Computed values

PBEsol ΔSCF on r2SCAN+rVV10 geometries predicts that a C atom (in C6H10; bonded to 2 C, and to Si of the surface) of reacted 3-hexyne (inserted into a surface Si-O bond) on dried amorphous SiO2 surface with strained, exposed Si and a free OH density of 1.4 nm⁻² (adsorbate coverage of 0.69 per nm²) (remark: not checked against measurements; one small patch, and a learned potential made the glass; the surface is metastable, as it has a lower form; other products may be lower) has a core-level C 1s binding-energy shift (relative to C bonded to 2 C in gaseous hexyne) of -0.47 eV.